Calculated properties

DFT-LDA gives tetragonal (P42/nmc) ZrO2 with N on 3.12% of the anion sites and F on 3.12% of the anion sites (stress-free, Zr32O60N2F2 cell) (remark: not checked against measurements) a ⟨ε∞⟩ of 5.62.
DFT (PBEsol) predicts that Hf0.5Zr0.5O2, tetragonal, S.G. P42/nmc, 6.25% of cation sites occupied by Ti (clamped to the polar phase's (111) plane at -2% biaxial strain, in its own lowest orientation, one quasi-random Hf15Zr15Ti2O64 cell) (remark: not checked against measurements; the tetragonal cell is distorted, and is tetragonal only on average) has a ⟨ε∞⟩ of 5.31.
DFT-LDA gives Hf0.5Zr0.5O2, tetragonal, S.G. P42/nmc, 6.25% of cation sites occupied by Sn (clamped to the polar phase's (001) plane at -2% biaxial strain, in its own lowest orientation, one quasi-random Hf15Zr15Sn2O64 cell) (remark: not checked against measurements) a ⟨ε∞⟩ of 5.38.
r²SCAN+rVV10 gives tetragonal Hf0.5Zr0.5O2 in P42/nmc with Y at 6.25% and Ge at 3.12% of the cation sites and O vacancies at 1.56% of the O sites for charge neutrality (stress-free, one quasi-random Zr15Hf14Y2GeO63 cell) (remark: not checked against measurements) a ⟨ε∞⟩ of 4.84.
DFT (PBEsol) gives t-phase HfO2 (P42/nmc) with 6.25% Cr (cation-site basis) and 1.56% compensating O vacancies (O-site basis) (stress-free, one quasi-random Hf30Cr2O63 cell) (remark: not checked against measurements; the tetragonal cell is distorted, and is tetragonal only on average) a ⟨ε∞⟩ of 5.15.
r²SCAN+rVV10 gives polar orthorhombic (Pca21) HfO2 with Sc on 9.38% of the cation sites and P on 9.38% of the cation sites (stress-free, one quasi-random Hf26Sc3P3O64 cell) (remark: not checked against measurements) a ⟨ε∞⟩ of 4.51.
DFT (PBEsol) gives monoclinic P21/c Hf0.5Zr0.5O2 with 18.8% cation-site Y doping and 4.69% of O sites vacant for charge compensation (stress-free, one quasi-random Hf13Zr13Y6O61 cell) (remark: not checked against measurements) a ⟨ε∞⟩ of 4.86.
r²SCAN+rVV10 gives tetragonal (P42/nmc) ZrO2 with In on 6.25% of the cation sites and compensating vacancies on 1.56% of the O sites (clamped to the polar phase's (001) plane at -2% biaxial strain, in its own lowest orientation, one quasi-random Zr30In2O63 cell) (remark: not checked against measurements) a ⟨ε∞⟩ of 5.07.
DFT-LDA predicts that monoclinic P21/c HfO2 with 6.25% cation-site Sr doping and 3.12% of O sites vacant for charge compensation (stress-free, one quasi-random Hf30Sr2O62 cell) (remark: not checked against measurements) has a ⟨ε∞⟩ of 4.86.
r2SCAN meta-GGA predicts that the polar Pca2₁ phase of HfO2 with 12.5 cat.% La and 6.25 cat.% W (stress-free, one quasi-random Hf26La4W2O64 cell) (remark: not checked against measurements) has a ⟨ε∞⟩ of 4.77.
r²SCAN+rVV10 gives monoclinic (P21/c) HfO2 with In on 18.8% of the cation sites and compensating vacancies on 4.69% of the O sites (stress-free, one quasi-random Hf26In6O61 cell) (remark: not checked against measurements) a ⟨ε∞⟩ of 4.44.
r2SCAN meta-GGA gives aluminum and vanadium co-doped tetragonal-phase ZrO2 (P42/nmc), at 9.38% and 9.38% of cation sites, respectively (stress-free, one quasi-random Zr26Al3V3O64 cell) (remark: not checked against measurements; the tetragonal cell is distorted, and is tetragonal only on average; the cell is held, and may deform if free) a ⟨ε∞⟩ of 5.08.